Relaxed structures from a DFT study of these cases:
- N on O's site with added H near the interface of amorphous SiO2 on amorphous InGaZnO4
- N on O's site near the interface of amorphous SiO2 on amorphous InGaZnO4

They can include metastable forms and reference structures, such as a clean host or a free molecule. Learned potentials proposed many of the starting structures, and made any amorphous part.

A periodic cell (Ga20HIn20NO149Si35Zn20, charge +2), relaxed in HSE06:
246
Lattice="11 0 0 0 11 0 0 0 26.3236" pbc="T T T"
O 6.864 4.576 0.06
Si 9.293 10.087 0.097
O 7.608 10.008 0.205
O 9.786 0.544 0.428
Zn 8.878 2.145 0.419
O 6.714 1.936 0.475
O 4.617 3.792 0.55
Zn 0.427 5.843 0.491
O 1.52 7.546 0.531
Ga 6.23 0.185 0.692
O 2.105 2.584 0.666
O 2.201 10.525 0.82
In 5.347 5.838 0.882
O 9.54 6.098 0.981
O 6.63 7.467 1.059
O 9.955 9.055 1.186
O 9.048 3.34 1.948
Zn 2.964 3.928 1.926
In 8.566 7.596 1.882
Ga 0.809 8.707 1.927
In 1.867 1.084 2.12
O 1.006 4.802 2.148
O 5.9 10.859 2.458
O 4.256 5.475 2.651
Ga 10.626 3.676 2.763
Zn 4.491 9.48 2.761
O 2.582 8.524 2.901
Zn 7.713 2.656 3.071
O 0.642 10.291 3.075
O 0.346 2.053 3.218
O 5.862 2.951 3.183
O 10.827 7.578 3.174
O 3.389 0.001 3.426
O 3.017 2.572 3.391
O 7.998 8.624 3.579
Zn 3.596 7.034 3.664
Zn 7.375 10.428 3.727
Ga 5.495 4.625 3.821
O 6.957 5.734 3.844
Zn 0.657 5.948 3.803
O 8.392 1.116 4.005
In 4.902 1.321 4.003
Ga 2.106 9.93 4.171
In 10.423 0.57 4.307
O 4.992 8.308 4.324
O 10.272 4.537 4.437
Zn 6.754 7.508 4.797
In 9.758 8.387 4.812
O 2.296 6.201 4.866
Ga 2.327 2.239 5.095
O 6.147 0.011 5.216
In 8.373 5.027 5.286
O 1.375 0.666 5.393
O 4.697 4.731 5.473
O 7.173 3.375 5.607
O 9.592 10.238 5.581
O 8.492 7.02 5.808
O 2.3 9.183 5.802
O 3.969 1.782 5.862
Zn 5.037 9.453 5.98
In 7.674 1.248 6.142
O 1.685 3.67 6.081
O 0.045 7.349 6.129
Ga 1.827 7.486 6.196
Ga 3.029 4.998 6.291
Zn 10.759 3.691 6.374
Ga 5.66 3.76 6.8
N 9.539 2.157 6.877
O 6.237 8.179 6.969
H 10.136 1.332 7.094
O 9.44 4.969 7.274
In 1.849 10.704 7.316
O 2.761 6.511 7.395
O 6.042 2.051 7.52
Ga 9.865 6.812 7.452
O 4.12 10.263 7.516
Ga 4.464 1.095 7.596
O 3.898 4.078 7.765
O 6.625 5.029 7.812
O 7.585 10.968 7.911
Ga 7.473 9.12 7.971
O 0.05 0.391 8.107
O 9.086 2.468 8.235
Zn 5.68 6.691 8.223
O 9.117 8.344 8.19
O 2.763 1.417 8.409
Ga 8.097 4.091 8.549
O 1.422 9.089 8.636
Zn 10.326 9.735 8.625
Ga 2.577 3.247 8.674
O 0.203 6.496 8.826
O 0.774 3.548 8.93
Ga 6.926 1.102 9.284
Zn 10.848 1.833 9.364
In 2.182 7.209 9.356
O 4.41 7.571 9.408
O 5.086 0.702 9.584
In 4.77 9.592 9.584
Ga 10.807 4.969 9.673
O 6.772 8.975 9.698
O 7.053 2.957 9.813
O 8.96 4.961 9.966
O 3.406 3.16 10.408
Zn 5.34 3.724 10.458
Zn 1.198 9.809 10.484
O 6.07 5.588 10.633
O 10.057 10.036 10.645
In 3.178 1.096 10.744
O 3.088 5.889 10.725
O 1.069 0.811 10.842
O 7.681 0.51 10.914
O 3.251 10.055 10.967
Ga 4.675 6.651 11.203
In 8.129 9.408 11.206
O 9.892 2.299 11.294
Ga 7.823 5.699 11.289
O 1.486 8.074 11.326
O 0.521 4.979 11.38
Zn 2.419 4.367 11.588
Ga 10.452 0.56 11.729
In 7.823 2.392 11.823
O 8.456 7.319 11.764
O 5.681 2.657 12.213
O 4.874 8.219 12.166
Zn 10.53 3.76 12.528
O 7.758 4.39 12.6
In 0.51 6.787 12.605
In 2.912 8.913 12.833
O 3.337 1.421 12.854
O 4.599 5.586 13.127
Si 4.904 1.685 13.328
O 7.504 9.436 13.276
O 10.013 10.839 13.325
O 5.734 0.356 13.522
O 2.354 4.319 13.556
O 10.296 5.42 13.64
O 2.359 6.931 13.657
Zn 8.586 7.713 13.7
O 10.444 8.232 13.661
Ga 5.841 8.695 13.665
O 1.454 9.977 13.799
O 0.104 2.5 13.924
In 6.045 4.245 13.895
O 8.424 1.912 13.954
Si 3.24 5.632 14.042
Si 10.911 9.726 14.118
Zn 7.555 0.184 14.159
In 2.258 2.415 14.397
O 6.744 7.276 14.472
O 4.707 2.717 14.554
O 4.285 9.12 14.602
Si 9.741 2.346 14.843
Si 9.945 5.282 15.215
O 9.389 3.799 15.468
O 3.613 5.563 15.602
O 8.824 6.414 15.573
O 6.618 4.92 15.684
O 10.379 9.816 15.665
Si 7.184 6.388 15.779
O 10.055 1.367 16.07
O 0.266 5.551 16.081
Si 4.262 9.668 16.149
O 5.566 10.616 16.249
O 2.079 1.979 16.289
O 8.01 10.868 16.396
O 2.941 10.491 16.526
Si 9.654 10.903 16.598
Si 3.705 5.068 17.15
O 6.808 7.157 17.133
O 4.459 3.663 17.186
O 4.496 8.453 17.161
Si 6.646 0.201 17.282
Si 2.591 0.88 17.326
O 6.405 1.786 17.46
Si 0.679 5.484 17.64
O 2.197 4.938 17.715
Si 5.442 7.42 17.963
O 3.928 1.319 18.137
Si 5.056 2.477 18.077
O 4.559 6.082 18.07
O 10.011 10.689 18.137
O 0.606 6.994 18.222
O 1.437 0.627 18.415
O 10.646 4.535 18.44
O 6.624 10.471 18.708
Si 10.975 0.611 19.077
O 10.226 2.035 19.146
O 5.935 8.035 19.377
O 5.437 3.05 19.536
O 2.626 8.142 19.52
Si 10.393 3.537 19.691
Si 1.2 7.387 19.665
Si 5.982 9.582 19.904
O 4.432 9.93 20.228
O 3.15 3.951 20.464
O 1.428 6.017 20.47
O 0.216 8.369 20.485
O 0.113 10.991 20.547
O 9.108 4.004 20.572
O 0.675 3.528 20.657
Si 4.723 3.829 20.748
Si 3.361 8.858 20.78
O 5.26 5.349 20.908
Si 1.801 4.578 21.067
Si 0.622 9.69 21.346
O 6.796 9.831 21.253
O 2.223 9.658 21.601
O 4.035 7.683 21.679
O 4.949 3.011 22.115
Si 4.998 6.445 22.064
Si 8.814 3.98 22.163
O 6.447 7.026 22.41
O 7.542 3.054 22.491
O 1.909 4.796 22.658
O 8.524 5.452 22.799
O 8.891 8.057 22.824
O 10.921 9.696 22.782
Si 6.847 10.401 22.781
O 6.144 0.848 22.911
O 10.159 3.486 22.91
Si 6.147 2.443 23.027
O 8.434 10.635 23.07
Si 7.851 6.881 23.15
O 4.34 5.652 23.343
Si 9.475 9.454 23.412
O 6.193 9.387 23.827
Si 2.89 5.134 23.879
Si 10.535 3.511 24.48
O 5.841 2.899 24.554
O 2.316 6.397 24.741
O 0.699 2.43 24.763
O 2.942 3.763 24.756
O 7.581 6.863 24.763
O 9.659 9.398 25.009
O 2.944 0.989 25.07
O 10.835 4.989 25.115
O 2.78 9.146 25.064
O 9.088 3.225 25.203
Si 2.207 2.435 25.371
In 6.204 8.458 25.587
In 8.672 5.285 25.663
Si 2.714 7.644 25.704
Si 3.155 10.549 25.839
Si 5.946 3.244 26.121
O 4.263 7.345 26.187
O 4.766 10.368 26.238

A periodic cell (Ga20HIn20NO149Si35Zn20, charge +1, net moment 1 μB), relaxed in HSE06:
246
Lattice="11 0 0 0 11 0 0 0 26.3236" pbc="T T T"
O 4.741 10.341 0.002
Si 9.29 10.112 0.092
O 7.601 9.989 0.19
O 6.7 1.929 0.436
O 9.727 0.574 0.456
O 1.529 7.52 0.516
Zn 8.843 2.194 0.594
O 4.634 3.794 0.564
Zn 0.425 5.82 0.561
Ga 6.247 0.187 0.702
O 2.175 2.55 0.72
O 2.132 10.485 0.838
In 5.366 5.824 0.897
O 9.521 6.086 0.971
O 6.612 7.484 1.11
O 9.974 9.065 1.163
In 8.579 7.612 1.854
Ga 0.87 8.73 1.886
Zn 2.986 3.916 1.989
In 1.913 1.062 2.187
O 9.037 3.327 2.154
O 1.051 4.787 2.189
O 5.97 10.82 2.468
O 4.315 5.448 2.688
Zn 4.572 9.424 2.719
O 2.703 8.483 2.831
Ga 10.679 3.673 2.852
O 10.954 7.534 3.117
O 0.698 10.247 3.148
O 0.375 2.019 3.21
O 5.932 2.882 3.21
Zn 7.808 2.604 3.4
O 3.451 10.974 3.406
O 3.059 2.569 3.47
O 8.118 8.565 3.628
Ga 5.543 4.562 3.82
Zn 3.661 7.02 3.758
Zn 7.391 10.328 3.751
Zn 0.807 5.958 3.902
In 4.991 1.242 4.039
O 7.006 5.662 3.957
O 8.491 0.914 4.096
Ga 2.212 9.818 4.125
O 5.103 8.28 4.303
In 10.55 0.596 4.46
O 10.396 4.57 4.507
In 9.911 8.253 4.772
Zn 6.827 7.443 4.875
O 2.411 6.2 4.968
Ga 2.487 2.227 5.206
O 6.226 10.937 5.252
In 8.461 4.986 5.364
O 1.513 0.675 5.475
O 4.76 4.588 5.491
O 7.341 3.226 5.564
O 2.483 9.131 5.749
O 10.029 10.034 5.728
O 8.604 6.994 5.846
O 4.151 1.795 5.915
Zn 5.079 9.376 5.987
O 0.172 7.198 6.118
In 7.854 1.208 6.211
N 10.076 1.946 6.303
O 1.888 3.621 6.309
Ga 3.151 5.032 6.309
Zn 10.909 3.731 6.443
Ga 1.879 7.606 6.561
Ga 5.706 3.607 6.779
H 10.578 1.37 6.985
O 6.253 8.012 6.968
O 9.504 4.889 7.301
In 1.972 10.617 7.313
O 6.163 1.901 7.505
O 2.962 6.438 7.467
Ga 9.968 6.772 7.478
O 4.228 10.176 7.536
Ga 4.545 0.992 7.675
O 6.665 4.954 7.709
Zn 9.898 10.087 7.681
O 7.883 10.754 7.791
O 4.066 3.959 7.947
Ga 7.471 8.927 7.981
O 9.207 8.309 8.227
O 2.796 1.309 8.301
O 8.691 2.262 8.324
O 1.61 8.754 8.256
Zn 5.708 6.618 8.372
O 0.224 0.206 8.455
Ga 2.493 3.094 8.543
Ga 8.05 4.011 8.578
O 0.66 3.37 8.841
O 0.333 6.355 8.782
Ga 7.038 1.243 9.177
Zn 10.374 1.799 9.271
In 2.32 7.031 9.43
O 4.416 7.606 9.484
O 5.176 0.652 9.577
Ga 10.829 4.848 9.619
O 6.852 8.941 9.716
In 4.788 9.591 9.708
O 6.8 3.114 9.835
Zn 5.045 4.017 9.896
O 8.994 4.88 9.927
Zn 0.967 9.611 10.018
O 3.292 3.044 10.32
O 6.207 5.856 10.487
O 3.376 5.639 10.621
O 7.8 0.573 10.722
O 2.935 10.112 10.743
O 10.37 10.26 10.882
In 3.244 1.11 10.981
In 8.411 9.513 10.976
O 9.87 2.305 11.241
Ga 7.924 5.742 11.225
O 1.429 7.996 11.161
O 0.538 4.963 11.322
Ga 4.759 6.665 11.342
Zn 2.391 4.274 11.538
In 7.761 2.461 11.71
O 8.911 7.227 11.669
Ga 10.69 0.749 11.965
O 1.352 1.519 11.958
O 4.779 8.406 12.08
O 5.751 2.397 12.292
In 0.238 6.842 12.424
Zn 10.521 3.774 12.496
O 7.716 4.447 12.522
In 2.751 8.878 12.762
O 7.621 9.409 12.892
O 3.642 1.075 13.066
O 4.616 5.606 13.078
O 2.256 6.802 13.416
Si 5.161 1.466 13.514
O 2.479 4.123 13.47
Ga 5.788 9.109 13.544
O 9.956 10.935 13.471
O 5.953 0.053 13.639
O 10.262 5.419 13.624
Zn 8.53 7.789 13.574
O 10.428 8.285 13.726
O 1.384 10.051 13.776
Zn 7.918 0.095 13.879
O 8.276 2.002 13.914
In 6.061 4.133 13.852
Si 3.177 5.555 13.918
In 1.967 2.045 13.979
O 10.866 2.589 13.988
Si 10.867 9.766 14.2
O 6.661 7.665 14.424
O 4.115 9.166 14.524
O 5.199 2.477 14.742
Si 9.513 2.458 14.886
Si 9.793 5.364 15.17
O 8.68 6.547 15.395
O 9.143 3.921 15.477
O 6.41 5.195 15.503
O 3.465 5.596 15.5
Si 7.03 6.63 15.631
O 10.376 9.906 15.752
O 2.106 1.937 15.949
O 9.801 1.46 16.115
O 0.06 5.612 16.117
Si 4.092 9.646 16.09
O 5.402 10.575 16.267
O 7.911 10.776 16.412
O 2.772 10.454 16.516
Si 9.527 10.956 16.639
Si 3.61 5.076 17.031
Si 2.475 0.942 17.132
O 4.397 3.69 17.07
O 6.696 7.285 17.061
O 4.297 8.414 17.093
Si 6.529 0.162 17.236
O 6.314 1.752 17.423
O 2.105 4.929 17.631
Si 0.589 5.486 17.627
Si 5.308 7.439 17.884
O 3.783 1.374 18.003
Si 4.955 2.484 17.957
O 4.474 6.068 17.979
O 1.262 0.869 18.195
O 0.563 6.984 18.247
O 9.897 10.761 18.181
O 10.595 4.54 18.488
O 6.515 10.475 18.696
Si 10.916 0.695 19.039
O 10.096 2.068 19.261
O 5.783 8.036 19.32
O 5.325 3.053 19.433
O 2.59 8.099 19.563
Si 1.146 7.378 19.688
Si 10.339 3.572 19.756
Si 5.889 9.57 19.875
O 4.354 9.933 20.264
O 0.255 0.026 20.458
O 3.108 3.999 20.456
O 1.337 6.026 20.538
O 0.164 8.396 20.468
O 0.64 3.522 20.698
Si 4.688 3.829 20.679
O 9.098 4.094 20.68
Si 3.329 8.819 20.815
O 5.259 5.337 20.868
Si 1.761 4.584 21.092
O 6.72 9.776 21.234
Si 0.61 9.714 21.311
O 4.045 7.655 21.702
O 2.187 9.585 21.663
O 4.948 3 22.04
Si 5.004 6.405 22.051
Si 8.808 3.972 22.264
O 6.465 6.964 22.41
O 7.526 3.044 22.538
O 1.898 4.758 22.686
O 10.844 9.786 22.712
O 8.891 8.044 22.848
Si 6.765 10.371 22.753
O 6.084 0.832 22.87
Si 6.103 2.428 23
O 10.139 3.435 23.003
O 8.528 5.42 22.993
O 8.349 10.614 23.049
Si 7.841 6.887 23.204
O 4.351 5.593 23.322
Si 9.436 9.482 23.392
O 6.117 9.375 23.823
Si 2.902 5.096 23.884
O 5.772 2.877 24.528
Si 10.547 3.471 24.569
O 2.344 6.376 24.727
O 0.717 2.395 24.841
O 2.951 3.734 24.779
O 7.561 6.925 24.813
O 9.671 9.466 24.984
O 2.955 0.957 25.115
O 2.792 9.124 25.083
O 10.868 4.964 25.16
O 9.118 3.205 25.325
Si 2.232 2.41 25.423
In 8.682 5.29 25.626
In 6.173 8.467 25.608
Si 2.728 7.612 25.701
Si 3.136 10.516 25.884
Si 5.936 3.238 26.091
O 4.278 7.318 26.183
O 6.859 4.578 26.312

A periodic cell (Ga20HIn20NO149Si35Zn20, charge +1, net moment 1 μB), relaxed in HSE06:
246
Lattice="11 0 0 0 11 0 0 0 26.3236" pbc="T T T"
O 6.873 4.558 0.012
O 4.727 10.331 0.015
Si 9.298 10.077 0.084
O 7.608 9.986 0.182
O 9.766 0.541 0.402
O 6.696 1.914 0.419
Zn 8.856 2.146 0.493
O 4.628 3.79 0.541
O 1.555 7.503 0.521
Zn 0.44 5.813 0.55
Ga 6.247 0.169 0.688
O 2.132 2.511 0.656
O 2.103 10.445 0.785
In 5.404 5.818 0.921
O 9.537 6.054 0.989
O 6.673 7.461 1.113
O 9.981 9.048 1.164
Zn 2.99 3.901 1.893
In 8.631 7.594 1.904
Ga 0.9 8.735 1.891
In 1.868 1.03 2.124
O 9.091 3.21 2.09
O 1.08 4.764 2.158
O 5.991 10.828 2.463
O 4.342 5.448 2.688
Zn 4.545 9.434 2.701
Ga 10.691 3.663 2.83
O 2.669 8.506 2.855
O 10.947 7.518 3.093
O 0.697 10.291 3.099
O 6.009 2.912 3.213
O 0.454 2.054 3.301
Zn 7.847 2.491 3.299
O 3.119 2.551 3.33
O 3.438 10.973 3.339
Zn 3.659 7.03 3.717
O 8.142 8.582 3.676
Ga 5.563 4.574 3.838
Zn 7.321 10.309 3.849
In 4.969 1.272 3.912
Zn 0.802 5.927 3.892
O 7.046 5.645 3.962
O 8.472 0.884 4.205
O 5.127 8.271 4.247
Ga 2.18 9.891 4.158
O 10.334 4.612 4.404
In 10.55 0.607 4.505
In 9.937 8.186 4.784
O 2.403 6.264 4.948
Zn 6.828 7.409 4.882
Ga 2.425 2.284 5.031
O 6.082 10.987 5.258
O 1.621 0.647 5.397
In 8.492 4.941 5.356
O 4.765 4.675 5.5
O 7.253 3.239 5.712
O 10.511 9.897 5.702
O 4.153 1.951 5.762
O 2.578 9.137 5.753
O 8.603 6.973 5.874
Zn 4.997 9.316 5.948
O 1.844 3.678 6.076
O 0.176 7.12 6.159
In 7.767 1.255 6.313
N 10.207 1.907 6.31
Ga 3.108 5.034 6.266
Ga 1.892 7.602 6.512
Zn 10.972 3.653 6.742
Ga 5.641 3.629 6.8
O 6.189 7.941 6.922
H 10.543 1.355 7.107
Ga 4.408 0.968 7.31
O 9.455 4.861 7.328
In 1.807 10.602 7.272
O 8.07 10.518 7.376
O 2.932 6.418 7.464
Ga 9.963 6.721 7.517
Zn 9.941 9.891 7.555
O 4.299 10.175 7.564
O 5.989 1.829 7.653
O 6.574 4.937 7.812
O 3.999 3.934 7.922
Ga 7.453 8.867 7.872
O 2.768 1.273 8.142
O 8.564 2.253 8.216
O 1.592 8.746 8.24
O 9.159 8.209 8.303
Zn 5.666 6.647 8.381
O 0.1 0.11 8.493
Ga 2.494 3.021 8.593
Ga 8.025 4.001 8.56
O 0.727 3.483 8.68
O 0.274 6.338 8.867
Ga 6.562 1.424 9.426
In 2.268 6.993 9.413
Zn 9.681 1.177 9.453
O 4.346 7.616 9.508
Ga 10.824 4.769 9.641
O 6.795 9.049 9.591
In 4.684 9.602 9.674
Zn 4.925 4.165 9.84
O 6.685 3.219 9.933
O 5.013 0.603 9.989
O 8.981 4.773 9.976
Zn 0.918 9.622 10.02
O 3.236 2.976 10.337
O 7.9 0.667 10.446
O 6.247 6.003 10.482
O 3.454 5.568 10.58
O 2.805 10.088 10.799
In 8.363 9.484 10.87
O 10.299 10.351 10.893
In 3.236 1.069 11.118
O 1.373 7.956 11.141
Ga 7.93 5.755 11.21
O 0.555 4.91 11.335
Ga 4.761 6.7 11.344
O 9.842 2.27 11.352
Zn 2.409 4.254 11.545
O 8.938 7.238 11.639
In 7.799 2.538 11.773
Ga 10.716 0.756 12.087
O 1.362 1.533 12.085
O 4.749 8.425 12.096
O 5.824 2.312 12.337
In 0.187 6.82 12.404
O 7.66 4.511 12.55
Zn 10.598 3.734 12.55
In 2.712 8.863 12.751
O 7.579 9.454 12.777
O 4.604 5.635 13.08
O 3.672 1.074 13.181
O 2.232 6.795 13.405
O 2.493 4.126 13.484
Zn 8.508 7.849 13.517
O 9.944 10.9 13.542
Si 5.205 1.459 13.589
O 10.24 5.396 13.624
Ga 5.764 9.13 13.55
O 5.982 0.044 13.768
O 10.399 8.258 13.753
O 1.363 10.01 13.809
Zn 7.94 0.081 13.897
O 8.294 2.002 13.949
In 6.043 4.182 13.884
Si 3.169 5.571 13.925
In 2.002 2.077 14.075
O 10.883 2.576 14.066
Si 10.857 9.723 14.259
O 6.718 7.734 14.424
O 4.103 9.161 14.542
O 5.224 2.523 14.773
Si 9.514 2.456 14.943
Si 9.79 5.368 15.18
O 8.691 6.552 15.424
O 9.142 3.926 15.514
O 6.383 5.272 15.515
O 3.467 5.601 15.505
Si 7.053 6.684 15.642
O 10.375 9.873 15.809
O 2.095 1.968 16.04
O 0.082 5.615 16.098
Si 4.078 9.64 16.108
O 9.79 1.441 16.161
O 5.389 10.557 16.319
O 7.907 10.754 16.445
O 2.766 10.468 16.524
Si 9.521 10.935 16.682
Si 3.625 5.082 17.038
O 4.391 3.683 17.078
O 6.698 7.356 17.058
O 4.261 8.401 17.109
Si 2.479 0.936 17.188
Si 6.526 0.153 17.267
O 6.314 1.747 17.428
O 2.12 4.955 17.638
Si 0.6 5.499 17.615
Si 5.307 7.454 17.89
O 3.794 1.367 18.043
Si 4.961 2.484 17.971
O 4.511 6.06 17.977
O 0.556 6.995 18.238
O 9.893 10.745 18.224
O 1.275 0.825 18.254
O 10.604 4.541 18.46
O 6.522 10.488 18.735
Si 10.912 0.685 19.075
O 10.104 2.07 19.248
O 5.777 8.043 19.33
O 5.339 3.063 19.438
O 2.584 8.11 19.559
Si 10.346 3.579 19.731
Si 1.14 7.389 19.68
Si 5.888 9.572 19.9
O 4.353 9.933 20.284
O 0.226 0.04 20.509
O 3.116 4.018 20.456
O 1.331 6.037 20.527
O 0.159 8.408 20.46
O 9.095 4.098 20.637
O 0.648 3.532 20.672
Si 4.694 3.835 20.683
Si 3.322 8.817 20.82
O 5.277 5.337 20.87
Si 1.761 4.596 21.083
Si 0.603 9.711 21.328
O 6.718 9.765 21.26
O 4.026 7.642 21.699
O 2.182 9.585 21.667
O 4.945 2.991 22.036
Si 4.998 6.402 22.051
Si 8.8 3.971 22.22
O 6.444 6.982 22.423
O 7.528 3.029 22.494
O 1.888 4.771 22.678
O 10.849 9.755 22.736
O 8.879 8.033 22.823
Si 6.771 10.366 22.776
O 6.09 0.828 22.883
O 8.508 5.415 22.937
Si 6.111 2.426 22.989
O 10.141 3.45 22.951
O 8.357 10.603 23.066
Si 7.835 6.872 23.186
O 4.35 5.574 23.312
Si 9.432 9.454 23.395
Si 2.908 5.064 23.877
O 6.121 9.379 23.853
O 5.798 2.895 24.514
Si 10.542 3.473 24.518
O 2.958 3.678 24.73
O 0.701 2.378 24.768
O 2.372 6.323 24.763
O 7.575 6.894 24.799
O 9.655 9.395 24.986
O 2.937 0.911 25.066
O 10.864 4.952 25.142
O 2.822 9.078 25.058
O 9.104 3.202 25.259
Si 2.212 2.365 25.364
In 8.691 5.281 25.642
In 6.211 8.438 25.618
Si 2.756 7.58 25.711
Si 3.132 10.481 25.854
Si 5.939 3.232 26.083
O 4.31 7.303 26.2

A periodic cell (Ga20HIn20NO149Si35Zn20), relaxed in HSE06:
246
Lattice="11 0 0 0 11 0 0 0 26.3236" pbc="T T T"
Si 9.315 10.087 0.082
O 7.627 9.986 0.174
O 9.771 0.56 0.364
O 6.729 1.921 0.429
O 1.554 7.529 0.526
Zn 8.88 2.167 0.563
O 4.66 3.788 0.554
Zn 0.442 5.831 0.581
Ga 6.274 0.177 0.705
O 2.205 2.548 0.703
O 2.204 10.501 0.807
In 5.393 5.817 0.919
O 9.539 6.082 0.979
O 6.66 7.463 1.104
O 9.989 9.064 1.173
In 8.618 7.612 1.887
Ga 0.906 8.714 1.947
Zn 2.976 3.917 1.996
O 9.037 3.289 2.126
In 1.926 1.043 2.167
O 1.044 4.774 2.191
O 5.986 10.78 2.451
O 4.309 5.432 2.681
Ga 10.674 3.642 2.841
Zn 4.562 9.406 2.751
O 2.682 8.491 2.875
O 10.934 7.499 3.108
O 0.724 10.269 3.111
O 0.394 2.003 3.169
O 5.952 2.865 3.2
Zn 7.815 2.495 3.341
O 3.481 10.972 3.366
O 3.08 2.574 3.464
O 8.134 8.552 3.664
Ga 5.532 4.536 3.822
Zn 3.632 7.007 3.764
Zn 7.351 10.297 3.821
O 7.002 5.63 3.937
Zn 0.768 5.92 3.933
In 5.013 1.223 4.03
O 8.474 0.849 4.09
Ga 2.2 9.907 4.189
O 5.11 8.226 4.281
In 10.567 0.632 4.514
O 10.35 4.535 4.49
In 9.923 8.207 4.793
Zn 6.816 7.404 4.873
O 2.393 6.154 4.96
Ga 2.522 2.226 5.195
O 6.133 10.898 5.257
O 1.709 0.577 5.392
In 8.422 4.943 5.363
O 4.737 4.615 5.483
O 7.254 3.217 5.62
O 2.581 9.055 5.737
O 10.488 9.895 5.725
O 8.586 6.959 5.844
O 4.226 1.903 5.911
Zn 5.035 9.333 5.979
O 0.169 7.061 6.106
N 10.061 1.837 6.192
In 7.958 1.297 6.329
O 1.843 3.574 6.312
Ga 3.121 5 6.315
Zn 10.812 3.601 6.41
Ga 1.864 7.564 6.528
Ga 5.639 3.555 6.753
H 10.537 1.306 6.918
O 6.217 7.964 6.965
O 9.425 4.831 7.322
In 1.916 10.546 7.269
O 2.953 6.415 7.466
Ga 9.965 6.687 7.486
O 8.07 10.578 7.509
Ga 4.491 0.984 7.624
O 6.119 1.86 7.598
Zn 9.957 9.967 7.603
O 4.233 10.165 7.566
O 6.557 4.929 7.737
O 3.965 3.911 7.915
Ga 7.495 8.882 7.9
O 2.729 1.269 8.182
O 1.562 8.698 8.22
O 9.202 8.201 8.251
Zn 5.707 6.641 8.41
O 0.214 0.115 8.514
O 8.489 2.257 8.529
Ga 2.359 3.026 8.454
Ga 7.955 4.052 8.621
O 0.534 3.277 8.809
O 0.34 6.255 8.779
Zn 10.244 1.715 9.192
Ga 6.794 1.485 9.369
In 2.295 6.999 9.413
O 4.357 7.637 9.509
Ga 10.785 4.768 9.623
O 6.822 9.088 9.621
O 5.016 0.719 9.673
In 4.734 9.626 9.678
Zn 4.813 4.079 9.811
O 6.601 3.298 9.952
O 8.959 4.86 9.97
Zn 0.902 9.628 9.986
O 3.105 3.006 10.258
O 6.319 6.137 10.472
O 3.496 5.563 10.572
O 7.658 0.691 10.793
O 2.86 10.11 10.752
In 8.328 9.662 10.903
O 10.305 10.304 10.909
In 3.191 1.107 11
O 1.39 7.981 11.118
Ga 7.947 5.809 11.25
O 9.841 2.334 11.301
O 0.539 4.958 11.307
Ga 4.792 6.72 11.326
Zn 2.381 4.285 11.519
O 9.005 7.236 11.7
In 7.769 2.593 11.775
Ga 10.66 0.778 11.995
O 1.324 1.526 12.024
O 4.75 8.453 12.087
O 5.764 2.45 12.374
In 0.153 6.867 12.374
Zn 10.592 3.765 12.529
O 7.661 4.551 12.572
In 2.712 8.889 12.728
O 7.582 9.448 12.823
O 3.644 1.097 13.075
O 4.598 5.667 13.076
O 2.223 6.824 13.388
O 2.484 4.144 13.455
Zn 8.524 7.867 13.543
Ga 5.764 9.15 13.541
O 9.942 10.951 13.51
Si 5.151 1.497 13.559
O 10.28 5.414 13.634
O 5.952 0.088 13.695
Zn 7.917 0.137 13.818
O 10.422 8.301 13.766
O 1.377 10.06 13.786
O 8.279 2.042 13.95
In 5.996 4.175 13.873
Si 3.154 5.593 13.9
In 1.976 2.064 14.008
O 10.877 2.611 14.053
Si 10.865 9.781 14.227
O 6.686 7.731 14.422
O 4.103 9.191 14.531
O 5.138 2.508 14.789
Si 9.512 2.488 14.93
Si 9.794 5.389 15.172
O 8.68 6.568 15.396
O 9.145 3.953 15.516
O 6.38 5.257 15.506
O 3.444 5.614 15.488
Si 7.038 6.676 15.621
O 10.397 9.936 15.785
O 2.1 1.968 15.98
O 0.06 5.646 16.123
Si 4.087 9.668 16.092
O 9.784 1.486 16.161
O 5.399 10.588 16.291
O 7.916 10.775 16.448
O 2.772 10.481 16.524
Si 9.528 10.974 16.664
Si 3.612 5.103 17.02
Si 2.481 0.964 17.15
O 4.399 3.717 17.078
O 6.7 7.337 17.051
O 4.282 8.434 17.097
Si 6.533 0.178 17.247
O 6.321 1.772 17.417
O 2.112 4.956 17.632
Si 0.596 5.51 17.627
Si 5.31 7.468 17.875
O 3.792 1.397 18.013
Si 4.965 2.507 17.953
O 4.484 6.092 17.965
O 1.278 0.877 18.225
O 9.907 10.772 18.207
O 0.572 7.005 18.255
O 10.608 4.556 18.489
O 6.515 10.51 18.716
Si 10.928 0.704 19.06
O 10.114 2.081 19.273
O 5.785 8.059 19.315
O 5.346 3.069 19.428
O 2.606 8.126 19.564
Si 1.168 7.394 19.691
Si 10.357 3.589 19.757
Si 5.901 9.588 19.884
O 4.371 9.952 20.288
O 0.264 0.036 20.48
O 3.127 3.988 20.471
O 1.377 6.039 20.53
O 0.184 8.404 20.479
O 0.659 3.544 20.697
Si 4.71 3.832 20.682
O 9.114 4.105 20.677
Si 3.346 8.832 20.825
O 5.267 5.345 20.86
Si 1.785 4.596 21.097
O 6.747 9.777 21.234
Si 0.625 9.721 21.326
O 4.059 7.661 21.7
O 2.204 9.596 21.674
O 4.988 2.998 22.035
Si 5.021 6.412 22.047
Si 8.83 3.971 22.264
O 6.485 6.964 22.392
O 7.562 3.022 22.53
O 1.915 4.784 22.688
O 10.864 9.778 22.727
O 8.91 8.032 22.822
Si 6.791 10.36 22.761
O 6.109 0.822 22.873
Si 6.136 2.42 23.002
O 10.171 3.45 22.993
O 8.534 5.415 22.981
O 8.375 10.601 23.059
Si 7.855 6.883 23.197
O 4.372 5.599 23.316
Si 9.453 9.458 23.397
O 6.149 9.347 23.813
Si 2.924 5.107 23.89
O 5.808 2.876 24.524
Si 10.576 3.488 24.564
O 2.377 6.385 24.736
O 0.748 2.411 24.823
O 2.982 3.738 24.763
O 7.579 6.92 24.801
O 9.681 9.398 24.985
O 2.987 0.966 25.075
O 2.829 9.121 25.066
O 10.892 4.979 25.158
O 9.145 3.214 25.31
Si 2.264 2.412 25.41
In 8.701 5.296 25.64
In 6.198 8.468 25.622
Si 2.754 7.622 25.716
Si 3.184 10.525 25.851
Si 5.964 3.234 26.093
O 4.304 7.323 26.203
O 6.882 4.576 26.309
O 4.796 10.35 26.255
